DFT results

strontium and zirconium co-doped AlN, hexagonal BN-like polymorph with planarity enforced, 12.5% and 12.5% of cation sites respectively, no applied stress, one SQS realization with cell contents Al₃₆Sr₆Zr₆N₄₈
functional: LDA
remark: not checked against measurements
total energy relative to the wurtzite structure: 161.4 meV per formula unit

SiO₂(101) (α-cristobalite, 4.9 single silanols/nm²), band of the wag of CH2 bonded to C and N (2 modes per cell) at the reacting site after the step O-H* + SiMe3(NC4H8) → O-SiMe2(NC4H8)* + CH4, in-plane cell area of 1.6 nm²
functional: GGA-PBEsol
remark: not checked against measurements; the product may have lower forms; rough, from few k-points
in-plane infrared intensity Ix + Iy per cell: 11 km/mol

Sn diffusion along the bcc Mo Σ3[11̄0](112) STGB
functional: GGA-PBEsol
remark: the same calculation in r2SCAN missed its lab check
activation energy for diffusion along [11̄0] (including any defect formation energy): 3.85 eV
activation energy for diffusion along [111̄] (including any defect formation energy): 3.56 eV
activation energy difference relative to bulk diffusion, along the easiest direction: -0.43 eV
activation energy in the easiest direction minus the bulk value, plus the segregation energy: -0.66 eV

HfB₂ (P6/mmm, no. 191), Sc diffusion via vacancies, on the Hf sublattice, in a pair with one Hf vacancy
functional: PBEsol on r²SCAN geometries
remark: not checked against measurements; may not be converged with the cell's size
impurity–vacancy binding energy (positive if attractive): -0.20 eV

MgSiO₃ (amorphous), reaction Si-O + H2 → Si-H + H-O of one molecule with one Si-O bond, in the product, for one typical 1.63 Å Si–O bond, with the attacked Si bonded to 4 O and the leaving O to 1 Si and 2 Mg at 117° and 125° to the bond
functional: r²SCAN+rVV10
remark: a learned potential made the glass; other bonds change too
atoms-in-molecules (AIM) charge on the Si undergoing attack: 3.11 e
QTAIM charge of the leaving O atom: -1.44 e
Bader effective charge of the attacking H atom from the molecule: -0.74 e
transferred-H Bader charge: 0.61 e

TiAl (P4/mmm), L10 structure, in compression along [110], other stresses relaxed
functional: RPBE
remark: past the first instability in r2SCAN
true compressive stress at 26% compression: 106.5 GPa
true compressive stress at 28% compression: 128.2 GPa
true compressive stress at 30% compression: 157.7 GPa

(1̄11) surface of β-ZrF₄, reaction Zr(NMe2)3* + F* + Ga(NMe2)3(g) → Zr(NMe2)4* + GaF(NMe2)2(g) at a top Zr atom (originally bonded to 6 F), surface area of 1.80 nm² per cell
functional: r²SCAN+rVV10
remark: not checked against measurements; a state may be metastable
ΔE_rxn for the ligand-uptake step: 0.65 eV

Ag (Fm3̄m, no. 225), Ag-site Cr impurity at the edge dislocation (b = 1/2⟨110⟩), slip vector 1/2⟨110⟩ on (111), line sense along ⟨112⟩, one defect per 9.9 Å of dislocation length
functional: RPBE on PBEsol geometries
remark: the same calculation in r2SCAN missed its lab check; only the best place tried, as it's hardly bound or is repelled
Eb to the dislocation, positive if attractive: -0.01 eV

adsorbed SiI₂ on the Mo–Si-terminated t-MoSi₂(110) surface (t = tetragonal)
functional: detailed balance with unit sticking on r²SCAN+rVV10//rev-vdW-DF2
remark: the same calculation in rev-vdW-DF2 missed its lab check on binding energies; some starts fell apart, so it may be short-lived
common logarithm of the desorption rate coefficient k_des in s⁻¹ at 200 °C: -19.0
common logarithm of the desorption rate coefficient k_des in s⁻¹ at 300 °C: -12.7
common logarithm of the desorption rate coefficient k_des in s⁻¹ at 400 °C: -8.4

4H-SiC (P6₃mc, no. 186), complex formed by Al substituting for Si and Cl substituting for C, 4H polytype, charge +2, on the Si site with 4 C at 1.88 to 1.89 Å and the C site with 4 Si at 1.89 Å, atom: C with 3 Si at 1.85 to 1.88 Å and 1 Al at 1.91 Å, 1.9 Å from the defect
functional: PBEsol ΔSCF on r²SCAN geometries
remark: such values missed their lab check
C 1s BE shift referenced to the same crystallographic site in the pristine host: 0.18 eV
C 1s core-level shift with respect to the site-averaged pristine bulk value: 0.15 eV

α-GaN, complex formed by Sn substituting for Ga and a Ga-site vacancy, charge +1, spin 3/2, about Cs symmetry, nucleus: Ga with 4 N at 1.92 to 1.95 Å, 3.91 Å from the atom with the most spin, mean of 2 alike
functional: r²SCAN on HSE06 geometries
remark: the ground state is unsure
CQ(⁶⁹Ga): -13.7 MHz
Voronoi spin population of the atom: -0.006 electrons

amorphous indium gallium oxide with an atomic In:Ga ratio of 1:5, O atom (bonded to 2 In and 1 Ga; 3.95 Å from the defect) at an O vacancy (charge 0; the missing O was bonded to 1 In and 2 Ga; nearest metals Ga at 1.4 Å, In at 1.7 Å, Ga at 2.6 Å, Ga at 3.5 Å and Ga at 3.5 Å)
functional: HSE06 on r²SCAN geometries
remark: such values missed their lab check; a learned potential made the glass; includes a lasting rearrangement of the glass
oxygen-17 quadrupolar coupling C_Q: 5.43 MHz

wurtzite AlN (P6₃mc, no. 186), Ag substituting for Al, charge 0, spin 1, about C1 symmetry, nucleus: Al with 4 N at 1.87 to 1.89 Å, 1.87 Å from the atom with the most spin, the lower in axial coupling's size of 2 such
functional: DD-PBE0 on HSE06 geometries
remark: the isotropic part lacks core polarization
²⁷Al isotropic hyperfine coupling constant: -9.12 MHz
²⁷Al dipolar hyperfine coupling b (A∥ = a_iso + 2b): 0.28 MHz

4-atom niobium cluster supported on bare β-Si₃N₄(0001), lowest-energy structure found, unreacted with the surface
functional: rev-vdW-DF2
remark: the same calculation in r2SCAN+rVV10 missed its lab check; an atom lies within the surface; a cluster fell apart in this method; the surface is metastable, as it has a lower form
formation energy per metal atom (reference: bulk metal): 0.13 eV

reduced-density amorphous InGaZnO₄ (ρ = 5.53 g cm⁻³), O atom (bonded to 2 Ga; 3.35 Å from the defect) at an O vacancy with one H 4.3 Å away (charge +1; as H on metal; the missing O was bonded to 3 Ga and 1 Zn; the metals nearest to the vacant site are Ga at 2.1 Å, Zn at 2.2 Å, Ga at 2.4 Å, Ga at 2.5 Å and Ga at 3.1 Å)
functional: r²SCAN
remark: such values missed their lab check; a learned potential made the glass; the structure isn't a minimum in HSE06
oxygen-17 quadrupolar coupling C_Q: 5.08 MHz
electric field gradient asymmetry parameter: 0.86

hexagonal La2O3 (P-3m1), Zr on La's site next to a vacancy of O, charge 0, spin 1/2, on the O site with 4 La at a mean 2.39 Å, about Cs symmetry, nucleus: La with 7 O at 2.36 to 2.69 Å, 3.99 Å from the atom with the most spin, mean of 2 alike
functional: r²SCAN on HSE06 geometries
remark: hardly checked against measurements for such a metal; this charge is never the stable one; the orbital term is left out, and may be large; the isotropic part lacks core polarization
isotropic hyperfine constant a_iso of ¹³⁹La: 8.58 MHz
¹³⁹La dipolar hyperfine term A_dip (A∥ = A_iso + 2A_dip): 0.47 MHz

diffusion of F within the plane of the Σ3 (111)/[11̄0] symmetric tilt GB of FCC Rh
functional: r²SCAN
remark: this method missed its lab check
segregation energy from the energetically most favorable site in bulk rhodium (negative if exothermic): -0.16 eV

diamond-cubic Ge (Fd3̄m, no. 227), complex formed by a substitutional Bi atom and O at an interstitial site, net spin moment: 1 μB for charge 0, 0 μB for charge -1
functional: DD-r²SCAN
remark: one charge is never the lowest (negative U); the pair isn't bound at some charges
mass-weighted displacement ΔQ between charge states 0 and -1: 4.74 amu^½ Å
maximum atomic displacement between charge states 0 and -1: 0.44 Å

α-Al2O3 (R-3c), C on O's site next to Si on Al's site, charge 0, spin 1/2, about C1 symmetry, nucleus: Si with 5 O at 1.79 to 1.99 Å and 1 C at 1.80 Å, part of the defect, 1.8 Å from the atom with the most spin
functional: PBEsol on HSE06 geometries
remark: the isotropic part lacks core polarization
isotropic hyperfine constant a(²⁹Si): 41.4 MHz
²⁹Si anisotropic hyperfine parameter b (with A∥ = a + 2b): -1.69 MHz

LaAlO₃ (amorphous), reaction Al-O + HCl → Al-Cl + H-O of one molecule with one Al-O bond, single site picked for low TS energy, d(Al–O) = 1.74 Å, attacked Al coordination 4 O, leaving O coordination 2 Al + 1 La, angles to the bond at that O = 114°, 139°
functional: PBE0-D3(BJ) on r²SCAN+rVV10 geometries
remark: a learned potential made the glass; the molecule falls apart with no barrier; the attacked bond doesn't fully break
theoretical Eg(Γ) of the product cell: 6.16 eV

zinc-blende Si₀.₅Ge₀.₅ (F4̄3m, no. 216), complex formed by Sb substituting for Si and a Si-site vacancy, alloy with ordered site occupancy, spin-only moment 0 μ_B at charge state +1, 1 μ_B at charge state 0
functional: r²SCAN
remark: the same atoms are lower as another defect; the spin is unsure; this method missed its lab check
(+/0) donor level above the valence band: 0.10 eV
(+/0) donor level below the conduction band: 0.67 eV

CH₃CH(CH₃)NCH₂_ads → CH₃CH(CH₃)NCH_ads + H_ads on aluminum-terminated NiAl(100)
functional: rev-vdW-DF2
d(C–H) at the transition state for the bond being cleaved: 1.55 Å
absolute value of the transition-state imaginary frequency, frozen slab: 731 cm⁻¹
net Bader charge on the adsorbate in the activated complex: -1.60 e
ZPE correction to Ea,fwd: -0.15 eV

AlCo (Pm3̄m, no. 221), sheared along [001] on the (110) plane with hydrostatic pressure held at 8 GPa, remaining stresses relaxed, stress and strain referenced to the hydrostatically compressed crystal
functional: r²SCAN
remark: run without spin, though a magnetic state lies lower at the highest stress
d_min(Co–Al) at peak stress (neighbor pairs of the unstrained lattice): 2.27 Å
longest Co-Al distance at maximum stress among pairs that are neighbours in the undeformed lattice: 2.86 Å
shortest interatomic distance d(Co–Co) at the highest stress for pairs that were neighbours before straining: 2.74 Å
length of the longest original Co–Co bond at the stress maximum: 2.93 Å
shortest interatomic distance d(Al–Al) at the highest stress for pairs that were neighbours before straining: 2.74 Å
length of the longest original Al–Al bond at the stress maximum: 2.93 Å

cristobalite-like GeSe₂ (I4̄2d, no. 122), K substituting for Ge
functional: DD-RSH-CAM
remark: this charge state isn't settled
shortest K–Se separation, defect charge 0: 2.95 Å
K dopant offset from the lattice site at q = 0: 2.76 Å
shortest K–Se separation, defect charge -1: 2.89 Å
K dopant offset from the lattice site at q = -1: 2.90 Å
shortest K–Se separation, defect charge -3: 2.97 Å
K dopant offset from the lattice site at q = -3: 0.10 Å